First-principles data

When a Cl atom (bonded to Si of the surface) of reacted BCl3 (split into CH3BCl2 (with CH3 from the slab, with no bond to the surface) and Cl (on Si)) on CH$_{3}$-terminated amorphous SiO$_{2}$ (4.1 Si-CH$_{3}$ nm⁻²) (adsorbate coverage of 0.69 per nm²) is calculated with PBEsol ΔSCF on r2SCAN+rVV10 geometries (remark: not checked against measurements; one small patch, and a learned potential made the glass; other products may be lower), the core-level Cl 2p3/2 binding-energy shift (relative to Cl bonded to B in gaseous BCl3) is -2.03 eV.